Computed values

formula  system  method  net atomic charge of lead from intrinsic atomic orbitals [e]  net charge on the HPO$_{4}$ ligand from IAO population analysis [e]  mean net charge per inner-sphere water molecule in the intrinsic atomic orbital basis [e]  maximum hydrogen IAO charge [e]
[Pb(HPO$_{4}$)(H$_{2}$O)$_{4}$]⁰(aq)  roughly square pyramidal, singlet, ligand bound by 1 phosphoryl O, protonated at phosphoryl O; ligand, in any protonation state: phosphate  ωB97M-V/SMD//B3LYP-D4 with no outer waters  1.32  -1.51  0.05  0.423